BLYP run on NaCl-type ScP, (001) face, t_film = 8.0 Å finished: density of states within about 0.2 eV of the Fermi level = 0.103 states/eV per atom
PBE run on B33 HfNi, (001) face, t_film = 4.1 Å finished: density of states within about 0.2 eV of the Fermi level = 1.017 states/eV per atom
revPBE run on monoclinic TiZrTe4 (P2/m), atomically thin sheet, 1L (remark: doubtful: the k-mesh, or the interpolation on it, may be too coarse) finished: density of states within about 0.2 eV of the Fermi level = 0.294 states/eV per atom
PBE run on bcc Fe, (110) face, t_film = 4.0 Å finished: density of states within about 0.2 eV of the Fermi level = 1.207 states/eV per atom, spin polarisation near the Fermi level = -54.95 %, largest spin moment on one atom = 2.579 μB
PBE run on Al2Cu, (100) film, about 9 Å thick, with Ir for the outermost Al finished: density of states within about 0.2 eV of the Fermi level = 0.484 states/eV per atom
vdW-DF-cx run on monoclinic MoReS4 (Pm) finished: density of states within about 0.2 eV of the Fermi level = 0.475 states/eV per atom
PBE run on monoclinic RuCoSi2 (P2_1) finished: density of states within about 0.2 eV of the Fermi level = 0.415 states/eV per atom, spin polarisation near the Fermi level = -18.61 %, largest spin moment on one atom = 0.735 μB
PBEsol run on tetragonal HfCoNiSi2 (I-4m2) finished: density of states within about 0.2 eV of the Fermi level = 0.692 states/eV per atom, spin polarisation near the Fermi level = 5.26 %, largest spin moment on one atom = 0.288 μB
PBEsol run on tetragonal CaMnCoP2 (I-4m2), (100) face, t_film = 5.7 Å (remark: doubtful) finished: density of states within about 0.2 eV of the Fermi level = 0.886 states/eV per atom
LDA+SOC run on AlB2-type YB2 (P6/mmm), (11-20) surface, 11.5 Å film finished: density of states within about 0.2 eV of the Fermi level = 0.386 states/eV per atom
rev-vdW-DF2 run on 1T-TiSe2, atomically thin sheet, 2-layer finished: density of states within about 0.2 eV of the Fermi level = 0.309 states/eV per atom
PBEsol run on FeB-type HfSi (Pnma), (100) face, t_film = 3.4 Å finished: density of states within about 0.2 eV of the Fermi level = 0.883 states/eV per atom
PBEsol run on TaP4 (C2/c) finished: density of states within about 0.2 eV of the Fermi level = 0.366 states/eV per atom
revPBE run on cubic Ti3Sn (Pm-3m) finished: density of states within about 0.2 eV of the Fermi level = 1.408 states/eV per atom, mean Fermi velocity = 1.843 10⁵ m/s
WC+SOC run on Ag, film with its surfaces parallel to the (0001) planes, approximately 7 Å thick finished: density of states within about 0.2 eV of the Fermi level = 0.300 states/eV per atom
PBE run on CoNiAl2 (P4/mmm), (110) surface, 6.1 Å film finished: density of states within about 0.2 eV of the Fermi level = 0.572 states/eV per atom, spin polarisation near the Fermi level = 5.01 %, largest spin moment on one atom = 0.305 μB